First-principles data

With r²SCAN+rVV10, we obtain for the band of the torsion of OH bonded to Hf (one mode per cell) at the reacting site before the step Hf-O-H* + InMe3 → Hf-O-InMe2* + CH4 (earlier: HfCl4 binds at O-H and loses Cl as HCl, then H2O replaces the grafted group's Cl with OH, releasing HCl (three times)) on α-cristobalite SiO2(101) with 4.9 single silanols per nm² (1.6 nm² cell) (remark: less sure, as it couples to atoms that were held) a relative contribution of the named vibration to the band of 76 %.